Computed values

compound & symmetry & case & theory & remark & result \\
\hline
rhombohedral AlLaO3 & - & vanadium substitutional on aluminum, in its lowest form at each charge & HSE06 & rough, as the host's stress is far from linear; the supercell may bias an open shell's anisotropy; not checked against measurements & lowest principal value of the force dipole tensor at defect charge q = 0 (positive when it dilates the crystal) 6.1 eV; P2 (q = 0), elastic dipole tensor eigenvalue with P1 ≤ P2 ≤ P3 (positive for expansion) 7.8 eV; highest principal component of the elastic dipole tensor, P_max (charge state 0, positive for expansion of the host) 9.6 eV \\
cubic Y2O3 & - & Ge_{Y}–N_{O}, in its lowest form at each charge & DD-r²SCAN & the supercell may bias an open shell's anisotropy; not checked against measurements & minimum principal component of the elastic dipole tensor, charge state +1, Fermi level at the valence band maximum (positive for expansion) -11.1 eV; middle eigenvalue of the elastic dipole tensor, charge state +1, EF at the valence band maximum (positive for lattice expansion) -8.2 eV; elastic dipole tensor, max. principal value (q = +1, EF at VBM, > 0 for expansion) -5.4 eV \\
diamond-cubic Ge & - & In_{Ge}–H_{i}, in its lowest form at each charge & DD-r²SCAN & - & lowest principal value of the force dipole tensor at defect charge q = 0 (positive when it dilates the crystal) 8.6 eV; P2 (q = 0), elastic dipole tensor eigenvalue with P1 ≤ P2 ≤ P3 (positive for expansion) 9.4 eV; highest principal component of the elastic dipole tensor, P_max (charge state 0, positive for expansion of the host) 10.5 eV \\
HfZrO4 & Pc & Ga on Hf's site next to W on Hf's site, an ordered alloy, in its lowest form at each charge & HSE06 & the supercell may bias an open shell's anisotropy; not checked against measurements & minimum principal component of the elastic dipole tensor, charge state -1, Fermi level at the valence band maximum (positive for expansion) -6.2 eV; middle eigenvalue of the elastic dipole tensor, charge state -1, EF at the valence band maximum (positive for lattice expansion) -5.7 eV; elastic dipole tensor, max. principal value (q = -1, EF at VBM, > 0 for expansion) -0.8 eV \\